Formula & Space group & Case & Functional & Result \\
\hline
4M-YSeF & - & S at the F position (SF), Wyckoff 2e, x = 1.02, y = 0.25, z = 0.55 & r2SCAN with HSE06 band edges & number of unpaired electrons in the +1 charge state 0.00; number of unpaired electrons in the 0 charge state 1; number of unpaired electrons in the -1 charge state 0.00 \\
(11$\bar{2}$0) CaPdPb surface & P$\bar{6}$2m & terminated by Pd (out of 3 Pd) over 2 Pb and, on the other side, terminated by 2 Pd (out of 3 Pd) over Ca & r2SCAN & mean E$_{surf}$ 0.90 J m⁻²; average isotropic surface stress (positive = tensile) 0.3 N/m \\
Ti3Sn2O10 & Cmm2 & neutral Sn vacancy, site 2b at 0 0.5 0.49, Sn-rich & r2SCAN & formation energy without structural relaxation 12.77 eV; ΔM$_{net}$ 2 μB \\
NbS$_{2.25}$Se$_{0.75}$ & P2$_1$/m & random-alloy phase & r2SCAN+rVV10 & cell volume per atom 19.6 A^3/atom \\